DFT results

With r²SCAN, we obtain for an In atom (bonded to 6 O; 3.94 Å from the defect) at an O vacancy holding one H (charge -1; as H on metal; the missing O was bonded to 3 In and 1 Zn; nearest metals In at 1.8 Å, In at 2.3 Å, Zn at 2.7 Å, In at 3.7 Å and In at 3.8 Å) in amorphous indium-zinc oxide (2:1 In:Zn) (remark: such values missed their lab check, which had only other elements; a learned potential made the glass; it may ionize in a larger cell; metals trap two of the electrons, and in HSE06 such forms are almost never as stable as charge +1) a quadrupole coupling C_Q of ¹¹⁵In of 137 MHz and a field-gradient asymmetry η of 0.71.